Y2Ag2Te (space group P-6m2) by HSE06 hybrid DFT (remark: without LO-TO splitting) → top optical phonon 208 cm⁻¹
cubic Cu$_2$Si (space group Fm-3m), at the lattice parameters of Cu$_2$Ge by r2SCAN meta-GGA (remark: without LO-TO splitting) → top optical phonon 288 cm⁻¹
rhombohedral Cd$_3$ZnSTe$_3$ (space group R3m) by DFT (PBEsol) (remark: without LO-TO splitting) → top optical phonon 268 cm⁻¹
BaSrBiTaO6 (space group Cm) by r2SCAN meta-GGA (remark: without LO-TO splitting) → top optical phonon 768 cm⁻¹
orthorhombic Ta$_2$NbAsB$_2$ (space group Amm2), at the lattice parameters of Ta$_2$NbAsP$_2$ by DFT (PBEsol) (remark: without LO-TO splitting) → top optical phonon 424 cm⁻¹
C49-TiSi$_2$ by PET-OMAD-S (machine-learned potential) (remark: without LO-TO splitting) → top optical phonon 458 cm⁻¹
InAlP2 (space group P-4m2), -1.5% biaxial strain in the (100) plane by r2SCAN meta-GGA (remark: without LO-TO splitting) → top optical phonon 437 cm⁻¹
orthorhombic BeZn$_4$Se$_3$Te$_2$ (space group Imm2), uniaxially strained by -1% along [010] by DFT (PBEsol) (remark: without LO-TO splitting) → top optical phonon 486 cm⁻¹